Nb<sub>2</sub>Fe<sub>2</sub>La<sub>3</sub>Ca<sub>2</sub>P<sub>2</sub>N<sub>7</sub> (space group I4/mmm, tetragonal) by r2SCAN → total magnetic moment per atom 0.00 μ_B/atom
Ni6CoMn8O23F (space group P1) by HSE06 → calculated band gap E<sub>g</sub> 2.30 eV
Cs3MgInSn3 (space group P212121) by HSEsol → cell volume per atom 44.6 Å^3/atom
BeNa<sub>2</sub>O<sub>2</sub> (space group I-42d, tetragonal), (213) slab by r2SCAN (remark: may be polar) → E<sub>surf</sub> 0.35 J/m2
Nb<sub>2</sub>Si (space group Pnma, orthorhombic) by r2SCAN → ΔE<sub>f</sub> -0.65 eV/atom
LaFe4Si2 (space group I4/mmm) by r2SCAN (remark: the magnetic order is undecided) → site magnetic moment (max.) 2.88 Bohr magnetons, magnetization 0.00 T, absolute spin polarisation at the Fermi level 0.00 %, ferromagnetic stabilization energy relative to the lowest competing magnetic order -4 meV per magnetic atom
B<sub>2</sub>TeS<sub>2</sub> (space group R-3m, rhombohedral) by r2SCAN+rVV10 → cell volume per atom 17.9 Å^3/atom
MoHf<sub>3</sub>Mn<sub>2</sub>N<sub>3</sub> (space group Cmme, orthorhombic) by r2SCAN → shear modulus μ 133 GPa, modulus of elasticity 320 GPa
Cs<sub>4</sub>OI<sub>2</sub> (space group I4/mmm, tetragonal) by r2SCAN → cell volume per atom 47.4 Å^3/atom
AlMn<sub>3</sub>TiHf (space group R3m, rhombohedral) by r2SCAN → site magnetic moment (max.) 3.00 Bohr magnetons, magnetization 0.19 T, absolute spin polarisation at the Fermi level 10 %
CsTaSeS2 (space group Cmc21) by HSE06 → calculated minimum vertical gap between the valence and conduction bands 0.80 eV
RuHgCu<sub>2</sub>Se<sub>4</sub> (space group P2<sub>1</sub>, monoclinic) by r2SCAN+rVV10 → cell volume per atom 19.4 Å^3/atom
SiSe (space group P-4m2, tetragonal) by r2SCAN+rVV10 → D<sub>calc</sub> 3.78 g/cc, energy above the lowest-energy combination of other phases 68 meV/atom, cohesive energy (E<sub>coh</sub>) 4.07 eV/atom, electronic density of states at the Fermi level N(E<sub>F</sub>) 0.01 per eV per atom
NiNb<sub>3</sub>Si<sub>2</sub> (space group Pnma, orthorhombic) by r2SCAN → cell volume per atom 15.3 Å^3/atom
AlZn<sub>2</sub>CuTe<sub>4</sub> (space group I-42m, tetragonal) by HSE06 → calculated band gap E<sub>g</sub> 2.26 eV
BaB<sub>5</sub>O<sub>7</sub>N (space group Pna2<sub>1</sub>, orthorhombic) by r2SCAN → total magnetic moment per atom 0.00 μ_B/atom
AlGe (space group P2/c, monoclinic) by r2SCAN → cell volume per atom 19.5 Å^3/atom
Au<sub>6</sub>AgBa<sub>2</sub> (space group C2, monoclinic) by PET-MAD, harmonic, on a structure that the potential relaxed and DFT didn't → frequency of the softest zone-centre optic mode with a machine-learning interatomic potential (negative when imaginary) 21 1/cm, ML-potential frequency of the top Gamma-point phonon excluding the LO shift 165 1/cm, lowest phonon frequency at cell-doubling wavevectors from a machine-learning potential (negative if imaginary) 13 1/cm, imaginary soft-mode frequency from an ML potential (most negative value, 0 if none) 0 1/cm, maximum phonon frequency (machine-learning potential) 165 1/cm, MLIP-predicted mean phonon wavenumber 76 1/cm
In2SiS5 (space group P-1) by r2SCAN+rVV10 → total magnetic moment per atom 0.00 μ_B/atom
NiCu<sub>3</sub>O<sub>6</sub> (space group R-3, rhombohedral) by r2SCAN+U → D<sub>calc</sub> 5.95 g/cc, energy above the lowest-energy combination of other phases 117 meV/atom, electronic density of states at the Fermi level N(E<sub>F</sub>) 0.21 per eV per atom
BeFe<sub>5</sub>Mo<sub>6</sub>B<sub>6</sub> (space group Pmn2<sub>1</sub>, orthorhombic), double counting: fixed, bands: r2scan, kelvin: 600 by r2SCAN+DMFT at 600 K with a fixed double counting, paramagnetic → DMFT-calculated electronic gap of the paramagnet 0.0 eV, largest screened local moment along one axis from paramagnetic DMFT 0.90 Bohr magnetons, maximum instantaneous local moment along a single axis (DMFT) 1.91 Bohr magnetons
Cs<sub>8</sub>MnGa<sub>7</sub>O<sub>20</sub>H<sub>4</sub> (space group P1, triclinic) by HSE06 → calculated band gap E<sub>g</sub> 1.58 eV
ZnCuSrF<sub>7</sub> (space group P4<sub>2</sub>/mmc, tetragonal) by r2SCAN → D<sub>calc</sub> 4.73 g/cc, energy above the lowest-energy combination of other phases 71 meV/atom, cohesive energy (E<sub>coh</sub>) 3.98 eV/atom
SnCdSb<sub>2</sub> (space group Pmma, orthorhombic) by r2SCAN+rVV10 → ΔE<sub>f</sub> 0.00 eV/atom